Simulation summary

CuTe(001) with a Ti(0001) overlayer | r2SCAN+rVV10 | W_sep: 2.11 J/m^2 | minimum interfacial distance: 2.58 Å | contact potential difference: 0.134 eV
film of AlGaAs2(112) [zincblende (110)] on BP(110) | r2SCAN+rVV10 with HSE06 band edges | band offset VBM(film) − VBM(substrate): -0.301 eV | band offset CBM(film) − CBM(substrate): -0.501 eV
Fddd InOF(100) on I-42d CuGaSe2(110) | r2SCAN+rVV10 with HSE06 band edges | band offset VBM(film) − VBM(substrate): -2.89 eV | band offset CBM(film) − CBM(substrate): -1.11 eV
vertical WSe2/Mo0.75W0.25Te2 heterostructure of monolayers | r2SCAN+rVV10 with HSE06 band edges (remark: this method failed a lab check: barrier for holes) | band offset VBM(bottom layer) − VBM(top layer): 0.202 eV
Si0.21875Ge0.78125/Ge on Ge0.90625Sn0.09375(001) | HSE06 + SOC | band offset CBM(second layer) − CBM(first layer): 0.0460 eV | band offset VBM(first layer) − VBM(second layer): -0.113 eV | computed band gap of the first layer: 0.573 eV | computed band gap of the second layer: 0.506 eV
Ru(10-11) with a ScPt3(111) overlayer, fit 3 | r2SCAN+rVV10 | W_sep: 4.76 J/m^2 | minimum interfacial distance: 2.56 Å | contact potential difference: -0.0662 eV
CrO2(100) with a Ti5Te4(110) overlayer | r2SCAN+rVV10 | W_sep: 2.70 J/m^2 | minimum interfacial distance: 1.82 Å | contact potential difference: -2.75 eV
film of SrCl2(110) on SrTiO3(110) | r2SCAN+rVV10 with HSE06 band edges | band offset VBM(film) − VBM(substrate): -0.747 eV | band offset CBM(film) − CBM(substrate): 2.56 eV